DFT results

| Compound | System | Method | Remark | Dopant formation energy with H2O and hexagonal La2O3 as sources and monoclinic HfO2 as sink [eV per La] |
|---|---|---|---|---|
| isolated slab with 6 metal-atom layers built from bulk P42/nmc Hf0.5Zr0.5O2 in the (101) orientation | indexed on a 3.6 × 3.6 × 5.2 Å cell, Hf and Zr in alternate planes, with 2 H2O taken up on each face, doped with 1 La for Hf and 1 interstitial H per 45 Å² cell, dopants in the outermost cation layer at the face with the higher vacuum level before doping | PBEsol on r²SCAN+rVV10 geometries | not checked against measurements | -1.550 |